Simulation summary

With HSE, we obtain for the (100) surface of SrAg2Zn2 in P4/nmm (4.5 Å film) a calculated band gap of 0.00 eV.
Calculations on a Hf atom occupying a Ga lattice site (HfGa) (site 2 of 2) in gamma-GaSe in R3m (1/14 substitution) with DFT-LDA (remark: doubtful: the moment doesn't fit the electron count, so bands are partly filled on this k-mesh) yield a net spin magnetization integrated over the cell of 0.862 μB and a highest spin magnetic moment among all atomic sites of 0.288 μB.
With r²SCAN, we obtain for Zr₂MoGe₆ in C222 a density of states within about 0.2 eV of the Fermi energy of 0.264 states/eV per atom.
Calculations on ordered GaP₀.₃₇₅As₀.₆₂₅ in R3m with WC yield a calculated maximum gap around the Fermi energy of 0.790 eV and a calculated energy separation between the highest filled and lowest empty states of 0.790 eV.
With r²SCAN, we obtain for a neutral vacancy on the Hf sublattice (VHf) (site 4 of 4) in Hf₄Ti₂CN₅ in P3m1 (relative to the pure elements, supercell of 48 atoms) a formation energy of 5.07 eV.
With TM, we obtain for an ordered ZrIn₀.₅Al₀.₅(100) slab in I4̄m2 (film thickness 10.4 Å) a work function of 3.86 eV.
Calculations on AgF₂H in R3̄m with r²SCAN yield a cell volume per atom of 13.9 Å3/atom.
With SG4, we obtain for Ti₃Ta₃Si₄ in C2 a density of states within about 0.4 eV of the Fermi energy of 0.379 states/eV per atom.
With r²SCAN, we obtain for the (100) surface of Au5Ag4 in I4/mmm (8.6 Å film) a density of states within about 0.2 eV of the Fermi energy of 0.286 states/eV per atom.
With r2SCAN+SOC, we obtain for a CaHgI₂(112̄0) slab in R3̄m (film thickness 15.4 Å) (remark: doubtful: it includes the strain energy of another functional's geometry) an E_surf of 0.18 J/m^2.
Calculations on a Ti₂GaC(112̄0) slab in R3m (film thickness 7.6 Å) with r2SCAN+SOC (remark: doubtful: it includes the strain energy of another functional's geometry) yield an E_surf of 2.44 J/m^2.
Calculations on a Pt₅Al(110) slab in P4/mmm (film thickness 3.9 Å) with GGA-PBEsol yield a density of states within about 0.2 eV of the Fermi energy of 1.222 states/eV per atom.
With GGA-PBEsol, we obtain for the (10-10) surface of U2Ni3Al in P63/mmc (4.5 Å film) a work function of 3.51 eV.
With r²SCAN, we obtain for a GaAl₂As₃(112̄0) slab in P3m1 (film thickness 4.0 Å) an ionization potential of 5.78 eV.
With DFT-LDA, we obtain for a (001) film of MgRuO4 (about 8 Å thick ({101} on the underlying tetragonal axes), with Se for the outermost O) (remark: doubtful: the cells may be in different spin or electronic states, so their differences needn't come from the stated change) a net magnetization of 0.16 Bohr magnetons per atom.
With GGA-PBEsol, we obtain for a (110) film of HfPd2Sn (about 9 Å thick, with Zr for the outermost Hf) a mean nearest-neighbour distance of 2.755 Å, a vertical distance between the top and bottom atoms of 7.241 Å and a dNN between a substituted site and the rest of the film of 2.764 Å.